DFT results

compound & symmetry & method & result \\
\hline
CdIn$_2$Po$_4$ & I$\bar{4}$ & r²SCAN+rVV10 & electronic density of states N(E$_F$) with SO coupling 0.003 per eV per atom \\
Pt$_5$As$_2$ & C2/c & r2SCAN & electronic density of states N(E$_F$) with SO coupling 0.43 per eV per atom \\
Y$_2$Rh$_2$Ir$_3$B$_4$ & Fmmm & r2SCAN & electronic density of states N(E$_F$) with SO coupling 0.28 per eV per atom; E$_{coh}$ with spin-orbit coupling 6.48 eV per atom \\
Cs3Rb2US6 & C2/m & r²SCAN+rVV10 & electronic density of states N(E$_F$) with SO coupling 0.81 per eV per atom \\